Calculated properties

Calculations on an F atom (bonded to Hf of the surface) of intact adsorbed ClF3 on monoclinic HfO<sub>2</sub>(-111) hydroxylated to 2.3 bridged and 2.3 terminal OH groups/nm² (coverage 0.76 per nm²) with r²SCAN ΔSCF on r²SCAN+rVV10 geometries (remark: not checked against measurements; partly dissociated, with a bond stretched by over 18%; at best metastable, as a reacted form is lower; less sure, as electrons probably drifted into a level that the hole pulls down) yield a shift in fluorine 1s binding energy from that of fluorine bonded to chlorine at a distance of 1.71 Å in ClF<sub>3</sub> vapour of -2.90 eV and a final-state (screening) part of the F 1s shift (relative to F bonded to Cl in gaseous ClF3, 1.71 Å from its heavy neighbour) of -1.98 eV.